First-principles data

[DFT (r2SCAN)] K2Sc2HfS6 (C2/m): r2SCAN Eg w/o SOC = 2.01 eV
[DFT (r2SCAN)] Sn3(PO4)2 (P21/c): r2SCAN Eg w/o SOC = 3.75 eV
[DFT (r2SCAN)] K4OsO6 (R-3c): r2SCAN Eg w/o SOC = 1.86 eV
[DFT (r2SCAN)] C10H8Cl2I2N2Pt (C2/c): r2SCAN Eg w/o SOC = 2.59 eV
[DFT (r2SCAN)] ZnIn2Po4 (I-4): r2SCAN Eg w/o SOC = 0.41 eV
[DFT (r2SCAN)] Sr2Ca2Sb2S (I4/mmm): r2SCAN Eg w/o SOC = 1.17 eV
[DFT (r2SCAN)] Li2CuBrCl2 (Cmc21): r2SCAN Eg w/o SOC = 2.81 eV
[DFT (r2SCAN)] TlInP2S6 (P-1): r2SCAN Eg w/o SOC = 2.27 eV
[DFT (r2SCAN)] Sr2PtZrO6 (Fm-3m): r2SCAN Eg w/o SOC = 2.25 eV
[DFT (r2SCAN)] Ca5Al2As6 (Pbam): r2SCAN Eg w/o SOC = 0.63 eV
[DFT (r2SCAN)] CaIn2ZrO6 (R3): r2SCAN Eg w/o SOC = 3.35 eV
[DFT (r2SCAN)] KV3O6(SeO3)2 (P63): r2SCAN Eg w/o SOC = 2.88 eV
[DFT (r2SCAN)] AgHg2RhF8 (P2/m): r2SCAN Eg w/o SOC = 0.61 eV
[DFT (r2SCAN)] Rb3Sr3IO8 (R-3m): r2SCAN Eg w/o SOC = 0.80 eV
[DFT (r2SCAN)] C5H3BrO2 (P21/c): r2SCAN Eg w/o SOC = 2.62 eV
[DFT (r2SCAN)] ordered Mg0.5Zn0.5Te (R3m): r2SCAN Eg w/o SOC = 1.92 eV
[DFT (r2SCAN)] C10H5F4MnO2 (P-1): r2SCAN Eg w/o SOC = 3.38 eV
[DFT (r2SCAN)] LiVO2(TeO3) (P212121): r2SCAN Eg w/o SOC = 2.98 eV
[DFT (r2SCAN)] ZnGeAsP (Cc): r2SCAN Eg w/o SOC = 1.15 eV
[DFT (r2SCAN)] magnesium hydride (MgH2) (Pbca): r2SCAN Eg w/o SOC = 2.58 eV
[DFT (r2SCAN)] C3H2N2O3 (P21/c): r2SCAN Eg w/o SOC = 3.05 eV
[DFT (r2SCAN)] Ba2GeSe2S2 (P21/m): r2SCAN Eg w/o SOC = 2.30 eV
[DFT (r2SCAN)] Ca2ScGaSe5 (Cmc21): r2SCAN Eg w/o SOC = 1.71 eV
[DFT (r2SCAN)] Ta3I7 (Cmce): r2SCAN Eg w/o SOC = 0.92 eV
[DFT (r2SCAN)] W2MoSe6 (P-6m2): r2SCAN Eg w/o SOC = 1.15 eV
[DFT (r2SCAN)] KSbBr2F4 (P42/m): r2SCAN Eg w/o SOC = 3.31 eV
[DFT (r2SCAN)] NaPbAlF6 (P-31c): r2SCAN Eg w/o SOC = 5.72 eV
[DFT (r2SCAN)] Ba2CaSb2 (Ibam): r2SCAN Eg w/o SOC = 0.93 eV
[DFT (r2SCAN)] BaMo2O5(SeO3)2 (Cmc21): r2SCAN Eg w/o SOC = 2.80 eV
[DFT (r2SCAN)] C15H18N2O (P-1): r2SCAN Eg w/o SOC = 3.04 eV
[DFT (r2SCAN)] lanthanum zinc pentaborate (LaZnB5O10) (P21/c): r2SCAN Eg w/o SOC = 5.59 eV
[DFT (r2SCAN)] Sr4Nb2O9 (P-1): r2SCAN Eg w/o SOC = 2.13 eV